Simulation summary

Hf2Ga3 (Fdd2) / DFT (r2SCAN) / shear modulus: 73.3 GPa / Young's modulus: 185 GPa / Poisson ratio: 0.26 / density: 10.8 g/cm³ / hydrostatic bulk modulus: 129 GPa / universal anisotropy index: 0.12
AgMoF6 (P-1) / r2SCAN+U / electrons per atom (filled shells, Ag 4d): 9.9 / band centre from the valence band top (filled shells, Ag 4d): -1.14 eV / electrons per atom (filled shells, Mo 4d): 3.1 / band centre from the valence band top (filled shells, Mo 4d): -5.78 eV / electrons per atom (filled shells, F 2p): 5.5 / band centre from the valence band top (filled shells, F 2p): -4.87 eV
CaYSi3 (Cmcm) / DFT (r2SCAN) / field gradient Vzz (Ca): 0.65 ×10²¹ V/m² / field gradient's asymmetry (Ca): 0.92 / quadrupole coupling size (Ca): 0.644 MHz / highest NQR line (Ca): 0.126 MHz / field gradient Vzz (Y): -0.96 ×10²¹ V/m² / field gradient's asymmetry (Y): 0.52
Li3TaO4 (C2/m) / DFT (r2SCAN) / electron effective mass: 1.10 electron masses
Y11Ni4In9 (Cmmm) / DFT (r2SCAN) / formation energy: -0.61 eV per atom
Pa6BCl15 (Im-3m) / hybrid DFT (HSE06) / calculated least direct gap: 0.78 eV
TlMgUCl6 (P-31c) / r2SCAN+U / volume: 31.6 Å³ per atom
Rh14CuZn (P4/mmm) / DFT (r2SCAN) / reflectance (450 nm): 74 % / reflectance (550 nm): 78 % / reflectance (633 nm): 81 % / reflectance (650 nm): 81 %
MgPd4Sn3 (I4/mmm) / DFT (r2SCAN) / plasma frequency: 6.10 eV / rms Fermi velocity: 8.89 ×10⁵ m/s / resistivity times mean free path: 12.2 ×10⁻¹⁶ Ω m² / lowest plasma frequency: 5.26 eV / highest plasma frequency: 6.48 eV / resistivity times mean free path along best axis: 10.9 ×10⁻¹⁶ Ω m²
Li3AuSe2 (Ibam) / r2SCAN shifted to the HSE06 gap / onset of direct absorption at 1 per μm: 3.49 eV / calculated onset above band gap: 0.63 eV / onset of direct absorption at 10 per μm: 3.80 eV / direct absorption at 589 nm: 0.00 per μm / efficiency of an ideal solar cell 0.5 μm thick by direct absorption: 1.4 %
Cs2KTlSb2 (Ibam) / r2SCAN+rVV10 / electrons per atom (filled shells, Cs 5p): 6.0 / band centre from the valence band top (filled shells, Cs 5p): -9.61 eV / electrons per atom (filled shells, K 3p): 6.0 / band centre from the valence band top (filled shells, K 3p): -14.68 eV / electrons per atom (filled shells, Tl 6s): 1.4 / band centre from the valence band top (filled shells, Tl 6s): -6.08 eV
Mn2Ir5SnB2 (P4/mbm) / DFT (r2SCAN) / states at Fermi level with spin-orbit coupling: 0.17 per eV per atom